Calculated properties

With GGA-PBEsol, we obtain for In2GaSb3 in P3m1 a volume of 32.6 Å³/atom. With r2SCAN meta-GGA, we obtain for orthorhombic indium gallium telluride (InGaTe2) in #23 (at 4 GPa) a longest distance from Ga to its first shell of neighbours of 3.470 Å and a change in volume of -11.69 %. Calculations on ZrNb3Si4 in Pmmm with PET-OMat-S (machine-learned potential) yield a volume of 16.5 Å³/atom. Calculations on monoclinic Au-Cu-Sn compound AuCu3Sn4 in #5 (-1% biaxial strain in the (001) plane) with r2SCAN+rVV10 yield a theoretical band gap of 0.00 eV. Calculations on hexagonal potassium zinc telluride (K6ZnTe4) in #186 (-1% biaxial strain in the (0001) plane) with GGA-PBE yield an electron effective mass of 0.27 m_e. With WC, we obtain for hexagonal lanthanum zinc carbide (LaZn3C2) in #191 (remark: without LO-TO splitting) a highest zone-center phonon of 359 cm-1. With GGA-PBEsol, we obtain for tetragonal mercury indium gallium telluride (HgInGaTe4) in #82 a hole mass (harmonic mean over directions) of 0.146 m_e. With EAM (force field), we obtain for Fe2CuNi in P3m1 a volume of 11.7 Å³/atom.